According to binary-encounter-Bethe (BEB) theory on G0W0 levels//ωB97X-D3(BJ), gaseous Ge(SH)4 (name: tetrakis(sulfanyl)germane) (remark: not checked against measurements) has an electron energy at the peak of the ionization cross section of 60 eV.

At the binary-encounter-Bethe (BEB) theory on G0W0 levels//ωB97X-D3(BJ) level, gaseous AsCl2(OtBu) (name: (tert-butoxy)dichloroarsine) (remark: not checked against measurements) shows an electron energy at the peak of the ionization cross section of 72 eV.

At the binary-encounter-Bethe (BEB) theory on G0W0 levels//ωB97X-D3(BJ) level, gaseous Ga(CF3) (name: (trifluoromethyl)gallium) (remark: not checked against measurements) shows an electron energy at the peak of the ionization cross section of 103 eV.

According to binary-encounter-Bethe (BEB) theory on G0W0 levels//ωB97X-D3(BJ), gaseous HCl (name: hydrogen chloride) (remark: not checked against measurements) has an electron energy at the peak of the ionization cross section of 70 eV.

According to binary-encounter-Bethe (BEB) theory on G0W0 levels//ωB97X-D3(BJ), gaseous Sn(tBu) (name: (tert-butyl)tin) (remark: not checked against measurements) has an electron energy at the peak of the ionization cross section of 62 eV.

According to binary-encounter-Bethe (BEB) theory on G0W0 levels//ωB97X-D3(BJ), gaseous InMe(tBu) (name: (tert-butyl)(methyl)indium) (remark: not checked against measurements) has an electron energy at the peak of the ionization cross section of 70 eV.

According to binary-encounter-Bethe (BEB) theory on G0W0 levels//ωB97X-D3(BJ), gaseous GaMe2(iPr-amd) (name: (N,N'-diisopropylacetamidinato)dimethylgallium) (remark: not checked against measurements) has an electron energy at the peak of the ionization cross section of 74 eV.

According to binary-encounter-Bethe (BEB) theory on G0W0 levels//ωB97X-D3(BJ), gaseous H2S2 (name: disulfane) (remark: not checked against measurements) has an electron energy at the peak of the ionization cross section of 61 eV.

According to binary-encounter-Bethe (BEB) theory on Hartree-Fock orbitals with an ωB97M-V threshold, gaseous TeH(NHtBu) (name: (tert-butylamido)hydridotellurium) (remark: not checked against measurements) has an electron energy at the peak of the ionization cross section of 69 eV.

At the binary-encounter-Bethe (BEB) theory on G0W0 levels//ωB97X-D3(BJ) level, gaseous SiOI (name: iodooxosilicon) (remark: not checked against measurements) shows an electron energy at the peak of the ionization cross section of 65 eV.

According to binary-encounter-Bethe (BEB) theory on G0W0 levels//ωB97X-D3(BJ), gaseous CBr3I (name: tribromoiodomethane) (remark: not checked against measurements) has an electron energy at the peak of the ionization cross section of 60 eV.

According to binary-encounter-Bethe (BEB) theory on G0W0 levels//ωB97X-D3(BJ), gaseous Ga(allyl) (name: (allyl)gallium) (remark: not checked against measurements) has an electron energy at the peak of the ionization cross section of 68 eV.

At the binary-encounter-Bethe (BEB) theory on G0W0 levels//ωB97X-D3(BJ) level, gaseous SiH3(OPh) (name: (phenoxy)silane) (remark: not checked against measurements) shows an electron energy at the peak of the ionization cross section of 73 eV.

At the binary-encounter-Bethe (BEB) theory on G0W0 levels//ωB97X-D3(BJ) level, gaseous B(tBu)Cl2 (name: (tert-butyl)dichloroborane) (remark: not checked against measurements) shows an electron energy at the peak of the ionization cross section of 72 eV.

At the binary-encounter-Bethe (BEB) theory on G0W0 levels//ωB97X-D3(BJ) level, gaseous SiEt4 (name: tetraethylsilane) (remark: not checked against measurements) shows an electron energy at the peak of the ionization cross section of 70 eV.

According to binary-encounter-Bethe (BEB) theory on G0W0 levels//ωB97X-D3(BJ), gaseous Mg(NMe2)(OH) (name: (dimethylamido)(hydroxo)magnesium) (remark: not checked against measurements) has an electron energy at the peak of the ionization cross section of 72 eV.

According to binary-encounter-Bethe (BEB) theory on G0W0 levels//ωB97X-D3(BJ), gaseous In(OEt)3 (name: triethoxoindium) (remark: not checked against measurements) has an electron energy at the peak of the ionization cross section of 80 eV.

According to binary-encounter-Bethe (BEB) theory on G0W0 levels//ωB97X-D3(BJ), gaseous As2H4 (name: diarsane) (remark: not checked against measurements) has an electron energy at the peak of the ionization cross section of 54 eV.

At the binary-encounter-Bethe (BEB) theory on G0W0 levels//ωB97X-D3(BJ) level, gaseous Sn(hmds) (name: (bis(trimethylsilyl)amido)tin) (remark: not checked against measurements) shows an electron energy at the peak of the ionization cross section of 64 eV.

At the binary-encounter-Bethe (BEB) theory on G0W0 levels//ωB97X-D3(BJ) level, gaseous GeCl4(NH3) (name: amminetetrachlorogermanium) (remark: not checked against measurements) shows an electron energy at the peak of the ionization cross section of 68 eV.

According to binary-encounter-Bethe (BEB) theory on G0W0 levels//ωB97X-D3(BJ), gaseous SiCl2 (name: silicon dichloride) (remark: not checked against measurements) has an electron energy at the peak of the ionization cross section of 64 eV.

At the binary-encounter-Bethe (BEB) theory on G0W0 levels//ωB97X-D3(BJ) level, gaseous SFCl (name: chlorofluorosulfur) (remark: not checked against measurements) shows an electron energy at the peak of the ionization cross section of 78 eV.

According to binary-encounter-Bethe (BEB) theory on G0W0 levels//ωB97X-D3(BJ), gaseous AlH2(nPr) (name: dihydrido(propyl)aluminium) (remark: not checked against measurements) has an electron energy at the peak of the ionization cross section of 66 eV.

At the binary-encounter-Bethe (BEB) theory on G0W0 levels//ωB97X-D3(BJ) level, gaseous CH2FCN (name: fluoroacetonitrile) (remark: not checked against measurements) shows an electron energy at the peak of the ionization cross section of 94 eV.

According to binary-encounter-Bethe (BEB) theory on G0W0 levels//ωB97X-D3(BJ), gaseous GeHI (name: iodogermylene) (remark: not checked against measurements) has an electron energy at the peak of the ionization cross section of 50 eV.

According to binary-encounter-Bethe (BEB) theory on G0W0 levels//ωB97X-D3(BJ), gaseous TeCl(OEt) (name: chloro(ethoxo)tellurium) (remark: not checked against measurements) has an electron energy at the peak of the ionization cross section of 68 eV.

According to binary-encounter-Bethe (BEB) theory on G0W0 levels//ωB97X-D3(BJ), gaseous Se(SiH3)2 (name: bis(silyl)selenium) (remark: not checked against measurements) has an electron energy at the peak of the ionization cross section of 58 eV.

According to binary-encounter-Bethe (BEB) theory on G0W0 levels//ωB97X-D3(BJ), gaseous GaMe(CF3) (name: methyl(trifluoromethyl)gallium) (remark: not checked against measurements) has an electron energy at the peak of the ionization cross section of 95 eV.

According to binary-encounter-Bethe (BEB) theory on G0W0 levels//ωB97X-D3(BJ), gaseous Al(OH2) (name: aquaaluminium) (remark: not checked against measurements; a structure keeps a stray imaginary mode) has an electron energy at the peak of the ionization cross section of 42 eV.

According to binary-encounter-Bethe (BEB) theory on G0W0 levels//ωB97X-D3(BJ), gaseous Al(acac) (name: (acetylacetonato)aluminium) (remark: not checked against measurements) has an electron energy at the peak of the ionization cross section of 72 eV.

At the binary-encounter-Bethe (BEB) theory on G0W0 levels//ωB97X-D3(BJ) level, gaseous BH2(NMe2) (name: (dimethylamino)borane) (remark: not checked against measurements) shows an electron energy at the peak of the ionization cross section of 74 eV.

At the binary-encounter-Bethe (BEB) theory on G0W0 levels//ωB97X-D3(BJ) level, gaseous ZnCl(OMe) (name: chloro(methoxo)zinc) (remark: not checked against measurements) shows an electron energy at the peak of the ionization cross section of 84 eV.